DFT results

Within GGA-PBEsol, the (001) surface of La8PdSn2 (space group C2/m) (6.4 Å film) is found to have a work function of 3.13 eV. Within EAM (force field), the Co-Pd-Ni compound Co4PdNi3 (space group C2/m, monoclinic) (remark: without LO-TO splitting) is found to have a highest phonon wavenumber at q = 0 (without LO–TO splitting) of 303 1/cm. S2Sc5Se3SiY (space group Cm, monoclinic) was studied in GGA-PBEsol, where its formation enthalpy equals -1.70 eV/atom. Within PET-MAD-S 1.6 (machine-learned potential), the (1 0 0) surface of Ta-Mo compound Ta8Mo (space group I4/mmm, tetragonal) (14.7 Å film) is found to have an E_surf of 2.80 J m⁻². AlAsIn2N2 (space group Imm2, orthorhombic) was studied in rev-vdW-DF2 (remark: doubtful: it includes the strain energy of another functional's geometry), where its formation enthalpy equals -0.30 eV/atom. Within HSE, the (1 1 1) surface of Mn-Ir compound MnIr3 (space group Pm-3m, cubic) (8.7 Å film) is found to have a calculated energy band gap of 0.00 eV. The point defect In_Mn in barium strontium manganese oxide BaSrMnO4 (space group I4mm, tetragonal) (1 in 4) was studied in GGA-PBEsol, where its total magnetization of the cell equals 2.011 μ_B and its largest on-site spin moment equals 2.409 μ_B. the hafnium vanadium aluminum carbide HfV3Al2C2 (space group P3m1, trigonal) was studied in rev-vdW-DF2, where its DOS within ~0.4 eV of E_F equals 0.531 states/eV per atom. Within rev-vdW-DF2, the Y-Al compound Y3Al2 (space group P4/mbm, tetragonal) is found to have a DOS within ~0.4 eV of E_F of 1.245 states/eV per atom. Within N12, the neutral point defect V_Te (site 6 of 6) in cadmium mercury zinc telluride Cd2HgZn3Te6 (space group Pm, monoclinic) (24-atom cell, from the pure elements) (remark: doubtful: it includes the strain energy of another functional's geometry) is found to have an energy of formation of 1.64 eV. Within HISS, the (0 0 1) surface of Ir-Rh compound Ir5Rh4 (space group Immm, orthorhombic) (11.4 Å film) is found to have a DOS within ~0.2 eV of E_F of 0.862 states/eV per atom. Within r2SCAN+rVV10, the (0 1 0) surface of La3NiPt2Sn2Zn (space group Amm2, orthorhombic) (6.5 Å film) is found to have a calculated energy band gap of 0.00 eV. Within r²SCAN, the point defect Nb_W in cobalt tungsten silicide Co2WSi2 (space group I4/mmm, tetragonal) (1 in 5) (remark: doubtful: the average over energy may be far from the value at the Fermi level itself, and can even change the other way) is found to have a DOS within ~0.4 eV of E_F of 0.592 states/eV per atom. Within LDA, the (11-20) surface of Ni-Ga-Al compound Ni2Ga2Al (space group P-3m1, trigonal) (4.0 Å film) (remark: doubtful: it includes the strain energy of another functional's geometry) is found to have an E_surf of 1.73 J m⁻². The neutral point defect V_P in Ga3InP2Sb2 (space group P-4m2, tetragonal) (32-atom cell, from the pure elements) was studied in r²SCAN, where its energy of formation equals 2.94 eV. The (1 0 0) surface of calcium zirconium phosphide CaZrP (space group P4/nmm, tetragonal) (10.2 Å film) was studied in rVV10, where its DOS within ~0.2 eV of E_F equals 0.643 states/eV per atom.